Computed values

## cubic Ag3NaSe4Si (space group P-43m)
DFT-HSE06 results
calculated energy band gap: 1.59 eV

## Cu2ZnGeSe2Te2 (space group Fmm2)
DFT-PBEsol results
calculated energy band gap: 0.00 eV

## tetragonal ordered Mg0.5Zn0.5O (space group I4_1/amd), in the unit cell of MgNiO2
DFT-r2SCAN results
calculated energy band gap: 2.87 eV
experimental value: Mg0.5Zn0.5O (alloy): band gap 4.5 eV (film)

## tetragonal BrIK4O (space group I4mm)
DFT (LDA) results
calculated energy band gap: 1.02 eV

## tetragonal CLaSnTi2 (space group P4/mmm)
WC results
calculated energy band gap: 0.00 eV

## Ba2SrPbPt2O6 (space group Cm), -0.8% biaxial strain in the (010) plane
vdW-DF-cx results
remark: doubtful: the gap is so narrow that the bands may be crossed or inverted
calculated energy band gap: 0.12 eV

## cubic As4SnY3 (space group Pm-3m)
DFT-HSE06 results
calculated energy band gap: 0.00 eV

## tetragonal Ru3Ta2Zr (space group P4/mmm)
DFT-HSE06 results
calculated energy band gap: 0.00 eV